Compound & Symmetry & Case & Functional & Remark & Result \\
\hline
LuCuSn & P6$_{3}$mc & r2SCAN structure & r2SCAN+SOC + Boltzmann transport with a constant mean free path & the same calculation in r2SCAN missed its lab check; the mean Hall coefficient's sign depends on the scattering that is assumed; so anisotropic that a polycrystal's value can lie far from the mean & ordinary Hall effect (OHE) coefficient in a weak a-axis magnetic field at 295 K (negative for electrons) -18.1 ×10⁻¹⁰ m³/C; low-field ordinary Hall coeff. (295 K, B ∥ c, n-type negative) -0.070 ×10⁻¹⁰ m³/C; direction-averaged ordinary low-field Hall coefficient R$_{H}$ at 295 K (negative for electrons) -12.1 ×10⁻¹⁰ m³/C \\
the reaction Hf(N(CH3)2)2* → Hf(CH3NCH2)(N(CH3)2)* + H* on Si-terminated HfSi(210) (axes b < c < a) & - & - & rev-vdW-DF2 & this method puts whole depositions too far uphill & reaction energy at infinite separation of the adsorbed species 0.06 eV \\
Mo & Im$\bar{3}$m & [001](100) slip & r2SCAN meta-GGA & - & slip vector magnitude 3.151 angstrom \\
CH$_{3}$NH$_{2}$(a) → CH$_{2}$NH$_{2}$(a) + H(a) on the Rh(111) facet & - & - & harmonic transition-state theory on RPBE//rev-vdW-DF2 & - & log10 k$_{f}$(200 °C) in s⁻¹ 3.4; log10 k$_{f}$(300 °C) in s⁻¹ 5.0; log10 k$_{f}$(400 °C) in s⁻¹ 6.1; 300 °C reverse rate constant per site at unit coverages, log10(k/s⁻¹) 5.8; log10 of the reaction probability per gas-surface collision at 300 °C -7.1 \\
amorphous SiO2 with 4.1 OH per nm² & - & band of the scissor of CH2 bonded to C and Si (one mode per cell) at the reacting site after the step O-H* + Si(nPr)(OMe)3 → O-Si(nPr)(OMe)2* + MeOH, 1.5 nm² cell & GGA-PBEsol & not checked against measurements; one small patch, and a learned potential made the glass; the product may have lower forms; rough, from few k-points & total in-plane IR intensity per cell (both components added) 6.7 km/mol \\
gas-phase dissociation Ge(CH2tBu)Cl3 → GeCl3 + CH2tBu & - & - & PBE0-D3(BJ)//ωB97X-D3(BJ) & not checked against measurements & bond dissociation energy D_0 3.16 eV \\
gaseous Sb(OMe)3 & - & name: trimethoxoantimony & ωB97M-V without VV10//ωB97X-D3(BJ) & - & molecular dipole moment 1.24 D \\
alpha-Al2O3 & R-3c & interstitial O next to interstitial O, charge -1, spin 1/2, about C1 symmetry, nucleus: O with 4 Al at 1.83 to 1.99 Å, 2.29 Å from the atom with the most spin & PBEsol on HSE06 geometries & this charge is never the stable one & ¹⁷O isotropic hyperfine coupling constant -10.4 MHz; anisotropic ¹⁷O hyperfine coupling constant b (A∥ = a + 2b) -3.65 MHz; electric quadrupole interaction constant eQV_zz/h of O-17 2.29 MHz; Voronoi atomic spin population ρ 0.020 electrons \\
amorphous In-Ga-Zn-O (In:Ga:Zn = 10:1:1) & - & 12 non-hydroxyl O atoms (those within 4 Å of the defect) at interstitial H (charge +1; as a hydroxyl; nearest metals In at 2.6 Å, In at 2.6 Å, In at 3.0 Å, In at 3.1 Å and In at 3.2 Å) & r2SCAN meta-GGA & not checked against measurements; a learned potential made the glass; includes a lasting rearrangement of the glass; without the cell's charged background, about 0.2 eV higher per unit of positive charge & mean initial-state O 1s core-level shift (CLS) in binding energy vs. the same atoms without the defect 0.05 eV \\
niobium-doped 2H-MoSe$_{2}$ (P63/mmc) at a doping concentration of 2.0×10²¹ cm⁻³ (12.5% of Mo sites) & - & bulk layered crystal, periodic array of neutral dopants, at the undoped r2SCAN+rVV10 lattice, no spin-orbit coupling & LAK on r2SCAN+rVV10 geometries & the same calculation in HSE06 missed its lab check & optical effective mass of the undoped host at the same hole concentration in the rigid-band approximation 1.05 m₀; bare plasma energy for the same number of holes in the rigid bands of the undoped host 1.63 eV \\
initially bare Cu(111), after adsorbing 1.5 I per nm² & - & reaction HI(g) → I(surface) + 1/2 H2(g), 0.66 nm² cell & rev-vdW-DF2//r2SCAN+rVV10 & r2SCAN+rVV10 missed its lab check & mean differential reaction energy over the range from zero to this coverage -1.69 eV \\
surface reaction Al(CH$_{3}$)$_{3}$(ads) + TaF$_{5}$(ads) → Al(CH$_{3}$)$_{3}$F(ads) + TaF$_{4}$(ads) on Al-terminated Al$_{3}$Ta(110) & - & - & harmonic transition-state theory on RPBE//rev-vdW-DF2 & further bonds break past the saddle & log10 of the forward rate constant in site⁻¹ s⁻¹ at 200 °C and unit coverages -2.7; log10 of the forward rate constant in site⁻¹ s⁻¹ at 300 °C and unit coverages 0.3; log10 of the forward rate constant in site⁻¹ s⁻¹ at 400 °C and unit coverages 2.4; 300 °C reverse rate constant per site at unit coverages, log10(k/s⁻¹) -6.3 \\
gaseous Ru(C4H6)(CO)2 & - & name: (butadiene)dicarbonylruthenium & PBE0-D3(BJ)//ωB97X-D3(BJ) & not checked against measurements & vertical ionisation energy (VIE) 8.13 eV; adiabatic ionisation energy 7.13 eV; EA_v 0.98 eV; adiabatic electron affinity (AEA) 1.31 eV; anion VDE 1.58 eV \\
PdAsSe & P2$_{1}$3 & r2SCAN structure & PBEsol + Boltzmann transport with a constant mean free path & the same calculation in r2SCAN missed its lab check; the mean Hall coefficient's sign depends on the scattering that is assumed & low-field ordinary Hall constant at 295 K (positive if hole-like) 2.15 ×10⁻¹⁰ m³/C \\
monoclinic HfO$_{2}$ & P2$_{1}$/c & Re substituting for Hf, net spin 1 μB at charge +2 and 2 μB at charge +1 & DD-r2SCAN & such values missed their lab check & E(q = +2, R$_{eq}$ of q = +1) − E(q = +2, R$_{eq}$ of q = +2) 0.98 eV; electron–phonon coupling strength (Huang–Rhys factor) in charge state +2, from the geometry of charge state +1 22; ħΩ (charge +2, +2/+1 configuration coordinate) 38 meV; E(q = +1, R$_{eq}$ of q = +2) − E(q = +1, R$_{eq}$ of q = +1) 1.05 eV; electron–phonon coupling strength (Huang–Rhys factor) in charge state +1, from the geometry of charge state +2 24; ħΩ (charge +1, +2/+1 configuration coordinate) 37 meV \\
sublimation 1/2 Al2(C12H26N2O2)2(Me)2(s) → AlC13H29N2O2(g) (C12H26N2O2 has SMILES CN(C)CCN(CC(C)(C)[O-])CC(C)(C)[O-]) & - & molecular crystal, space group P21/c, 2 formula units per primitive cell & PBE0-D4//rev-vdW-DF2 & the same calculation in rev-vdW-DF2 missed its lab check on differences between like compounds & magnitude of the static lattice energy (vibrations neglected) 167.0 kJ mol⁻¹; ΔH$_{sub}$(298 K) estimated as ΔE$_{static}$ − 2RT 162.0 kJ mol⁻¹ \\